{"compound": "LiMgVO₄", "space_group": "Cmcm, No. 63", "method": "r²SCAN", "one-dimensional rms displacement of Li atoms at 0 K [angstrom]": 0.089, "one-dimensional rms displacement of Mg atoms at 0 K [angstrom]": 0.052, "one-dimensional rms displacement of V atoms at 0 K [angstrom]": 0.037, "one-dimensional rms displacement of O atoms at 0 K [angstrom]": 0.057}
{"compound": "LaPtGa6", "space_group": "P4/mmm", "method": "PBEsol+SOC", "plasma energy ħω_p along a [eV]": 4.8, "Drude plasma energy ħω_p in the c direction [eV]": 3.4}
{"compound": "AgPS₃", "space_group": "C2/m, No. 12", "method": "r2SCAN+SOC", "σ/τ (undoped, best-conducting axis, 900 K) [×10¹⁸ per Ω m s]": 0.0011, "second-largest principal value of intrinsic σ/τ at 900 K [×10¹⁸ per Ω m s]": 0.00064, "relaxation-time-normalized conductivity at 900 K (undoped, third-highest principal value) [×10¹⁸ per Ω m s]": 0.00061}
{"compound": "YIn(PO₄)₂", "space_group": "I-4m2, No. 119", "system": "T = 600 K", "method": "r²SCAN", "phonon frequency at which cumulative κ_lat reaches 50% of the total [cm^-1]": 84, "phonon frequency at which cumulative κ_lat reaches 90% of the total [cm^-1]": 268}